First-principles data

Calculations on interstitial H near the a-HfO₂/a-InGaZn₄O₇ interface (5.8 Å from interface 2 in a-HfO₂, bonded to 1 O for q = +1 and to 2 Hf for q = -1, EF at the VBM of a-InGaZn₄O₇, relative to H₂ molecules) with r²SCAN (remark: one site in one model; its depth differs with its charge; not checked against measurements) yield a formation energy (q = +1) of -2.51 eV.